According to r2SCAN+rVV10//rev-vdW-DF2, O2 dissociation (O2* → 2 O*) on Ir(111) with 7.8 preadsorbed CO per nm² (1.03 nm² surface supercell) (remark: the same calculation in rev-vdW-DF2 missed its lab check on clean surfaces' barriers; any barrier to entering the layer is left out) has an energy of the transition state relative to the gas-phase reactant of -1.06 eV.
According to r2SCAN-D4//ωB97X-D3(BJ), the gas-phase dissociation W(CO)5(py) → W(CO)4(py) + CO (py: pyridine) (remark: not checked against measurements) has a bond dissociation energy at 0 K of 1.96 eV.
According to rev-vdW-DF2, *CH3CCHCCH2 → *CH3CCHCCH + *H on NiAl(100) (Al-terminated) has a C-H distance in the transition state (breaking bond) of 1.78 Å, a magnitude of the transition state's imaginary frequency (rigid slab) of 869 cm-1, a net Bader charge on the adsorbate in the transition state of -3.21 e and a zero-point correction to the forward barrier of -0.19 eV.
According to rev-vdW-DF2, the reaction Ru(cymene)(tmm)* → Ru(cyclo[C(C(CH3)2)CHCHC(CH3)CHCH])(tmm)* + H* on Ru(0001) precovered with 7.5 NH per nm² (1.59 nm² cell, cymene: p-cymene, tmm: trimethylenemethane) (remark: this method missed its lab check on clean surfaces' barriers; the layer has a lower arrangement that the search missed; it binds differently on the clean surface) has an energy of the transition state less that on the clean surface, both relative to the gas of 1.63 eV.
According to DD-r2SCAN + one-dimensional multiphonon theory with HSE06 coupling, Pd at the Ga position (Pd_Ga) in CuAu-I ordered In0.5Ga0.5As (P-4m2, No. 115) (μ_tot(q = 0) = 1 μB, μ_tot(q = -1) = 0 μB) (remark: other routes probably dominate; such values missed their lab check badly, and real capture can be far faster) has a direct multiphonon capture cross-section at 300 K (electron capture at charge 0) of 1.2e-20 cm².
According to HSE06//r2SCAN+rVV10, GaN(0001), with NH2 on three in four of the top Ga atoms and NH3 on the rest, after replacing 2.9 NH2 per nm² by Br (1.05 nm² cell) (remark: a rebuilt layer, which a real surface needn't reach; the polar slab has an unscreened field) has a highest occupied level of the slab's upper half (relative to vacuum) of -6.84 eV and a lowest unoccupied level of the slab's upper half (relative to vacuum) of -2.79 eV.
At the LAK on r2SCAN geometries level, a Zn atom (bonded to 5 O at 1.91 to 2.22 Å) in amorphous In-Ga-Zn-O (In:Ga:Zn = 1:4:1) (melt-quench model no. 5, without defects) (remark: such values missed their lab check; a learned potential made the glass) shows a quadrupole coupling C_Q of ⁶⁷Zn of -14.9 MHz.
At the DD-RSH-CAM level, Zr at the Si position (Zr_Si) in hafnon (HfSiO4) (remark: the carriers may be the host's own; a charge may not be stable) shows a zero phonon line (electron capture at charge +4) of 7.15 eV, a relaxation energy (electron capture at charge +4) of 2.00 eV, a mean phonon energy (electron capture at charge +4) of 120 meV, a classical barrier to nonradiative capture (electron capture at charge +4) of 3.32 eV, an emission peak if radiative (electron capture at charge +4) of 5.15 eV and an emission width at 300 K (electron capture at charge +4) of 1.17 eV.
According to r2SCAN with semicore states, an O atom (bonded to 4 In at 2.12 to 2.24 Å) (the lower in coupling of 2 such) in amorphous In-Ga-Zn-O (In:Ga:Zn = 10:1:1) (melt-quench model no. 5, without defects) (remark: such values missed their lab check; a learned potential made the glass) has a quadrupole coupling C_Q of ¹⁷O of -1.48 MHz.
According to rev-vdW-DF2, an antiparallel bilayer of GaSe-type AlSe on GaSe in AbbA CbbC stacking (stacking sequence read from the bottom up, capital letters denote anions, lattice-matched by strain) (remark: not checked against measurements) has a calculated band gap of 1.6 eV.
According to ωB97M-V/SMD//B3LYP-D4, aqueous-phase rupture of the Zr–N linkage in Zr(OH)3-NH2, a molecular model of surface-oxidised zirconium nitride, by water alone (microsolvated by 3 additional waters, hydrolysis in pure water) (remark: this method missed its lab check; includes the metal's uptake of water; the metal may hold too few waters) has an electronic energy of the product complex relative to the separated reactants of -133.7 kJ/mol.
At the PBEsol (partly with r2SCAN force constants) + T-matrix and Boltzmann transport level, an interstitial Ni atom (Ni_i) in In1 P1 (1 × 10²⁰ cm⁻³ defects in the +1 charge state, 1 unpaired electron each, at 300 K in the relaxation time approximation, excluding scattering by free carriers) (remark: the same calculation in r2SCAN missed its lab check on dopants that give free carriers; the defect's scattering is probably a little low; leaves out scattering by the defect's spin or reorientation; from a small supercell, whose images affect the defect strongly; sensitive to a small gap between the defect's levels) shows a phonon frequency (below which 50% of the heat is carried) of 0.95 THz and a phonon mean free path (below which 50% of the heat is carried) of 460 nm.
At the rev-vdW-DF2 level, the band of the Si-O stretch of OH bonded to Si (mixed with the motion of the slab's own bonds; 3 modes per cell) at the reacting site after the step Y-O-H* + HfCl4 → Y-O-HfCl3* + HCl (earlier: YCp3 binds at O-H and loses Cp as CpH, then H2O replaces the grafted group's Cp with OH, releasing CpH (twice)) on α-cristobalite SiO2(101) with 4.9 single silanols per nm² (1.6 nm² cell) (remark: such values missed their lab check in r2SCAN+rVV10; one OH had gained or lost an atom beforehand, which the equation doesn't show; the product may have lower forms) shows a harmonic wavenumber (intensity-weighted mean) of 884 cm-1.
According to RPBE//rev-vdW-DF2, SiCl4* dissociation to SiCl3* and Cl* on the Co/Si-terminated CoSi(100) surface with 13.7 preadsorbed Si atoms per nm² (1.17 nm² surface supercell) (remark: the saddle is mainly another motion than the bond's breaking; it binds differently on the clean surface) has an energy of the transition state less that on the clean surface, both relative to the gas of 0.08 eV.
According to rev-vdW-DF2, the band of the Ga-N stretch of N bonded to two C and Ga (mixed with the skeletal bend at N bonded to two C and Ga; the higher in wavenumber of 2 such; one mode per cell) at the reacting site after the step SiMe3(NMe2) → SiMe3* + NMe2* on bare GaAs(110) (1.4 nm² cell) (remark: not checked against measurements; the product may have lower forms) has an infrared intensity (per cell, field normal to the surface) of 2.2 km/mol.
At the binary-encounter-Bethe (BEB) theory on Hartree-Fock orbitals with an ωB97M-V threshold level, gaseous InH2(OiPr) (name: dihydrido(isopropoxo)indium) (remark: this method missed its lab check) shows a peak total electron-impact ionization cross section of 14.8 Å².
At the r2SCAN+rVV10 level, an N atom (in C8H24N4Ta; bonded to 2 C and Ta; one of 4 alike) of the adsorbed product of the step Ta(NMe2)5 → Ta(NMe2)4* + NMe2* on uncovered (111) face of copper (1.14 nm⁻² coverage) (remark: the product may have lower forms) shows a bond length N-C of 1.44 Å, a bond length N-Ta of 1.95 Å and a height above the adsorbate-free surface's top heavy atom of 3.3 Å.
According to HSE06 on r2SCAN+rVV10 geometries, wurtzite AlN with B on 4.17% of the cation sites and Lu on 4.17% of the cation sites (stress-free, one quasi-random Al44B2Lu2N48 cell, lowest unconstrained path found for polarization reversal in 48 formula units) has a calculated band gap (at the transition state) of 4.9 eV.
At the ωB97X-D3(BJ) level, the reactant complex of the gas-phase protolysis Ir(hfac)(CO)2 + HCOOH → Ir(HCOO)(CO)2 + Hhfac (singlet; Hhfac: hexafluoroacetylacetone (enol), hfac: hexafluoroacetylacetonate) shows a Ir-O distance (bond that the reaction breaks) of 2.07 Å, a Ir-O Mayer bond order (bond that the reaction breaks) of 0.42, a H-O distance (bond that the reaction breaks) of 1.02 Å, a H-O Mayer bond order (bond that the reaction breaks) of 0.85, a Ir-O distance (bond that the reaction forms) of 2.10 Å and a Ir-O Mayer bond order (bond that the reaction forms) of 0.35.
At the PBEsol level, the band of the symmetric Si-C stretch of CH3 bonded to Si (mixed with the Al-O stretch of O bonded to three Al and Si; one mode per cell) at the reacting site after the step SiMe3(NMe2) → SiMe3* + NMe2* on bare α-Al2O3(0001) slab (1.4 nm² supercell) (remark: such values missed their lab check in r2SCAN+rVV10; other bonds also changed, which the equation doesn't show; the product may have lower forms) shows a harmonic wavenumber of 643 cm-1.
According to r2SCAN+rVV10//rev-vdW-DF2, CH2CCHCCH on Al/Cu-terminated η2-CuAl(001) (axis setting b < c < a) (remark: the same calculation in rev-vdW-DF2 missed its lab check on binding energies) has a harmonic free energy of adsorption at 10 Pa (200 °C) of -1.54 eV, a harmonic free energy of adsorption at 10 Pa (300 °C) of -1.22 eV and a harmonic free energy of adsorption at 10 Pa (400 °C) of -0.91 eV.
At the PBEsol on r2SCAN geometries level, Bi dissolved in Al3 Sc1 (Pm-3m, No. 221) (chemical potentials bounded by the elemental phases or spontaneous vacancy formation, competing compounds not considered) (remark: the same calculation in r2SCAN missed its lab check) shows an equilibrium activation energy of diffusion by Al vacancies, from its most stable site (Al-rich) of 2.16 eV and an equilibrium activation energy of diffusion by Al vacancies, from its most stable site (Sc-rich) of 1.53 eV.
At the HSE06 level, P on O's site in rutile GeO2 (P42/mnm) (remark: not checked against measurements) shows a highest stable charge of 7 e.
According to PBEsol, polar o-HfO2 with 6.25% of the cations replaced by Mg and 3.12% of the O sites left vacant as compensation (film orientation (111), biaxial strain -2%, alloy model: one Hf30Mg2O62 SQS, domain state: single, tensor axes: 1 = long axis, 3 = P direction from the fluorite reference) (remark: not checked against measurements) has an elastic constant C44 of 79 GPa, an elastic constant C55 of 83 GPa and an elastic constant C66 of 107 GPa.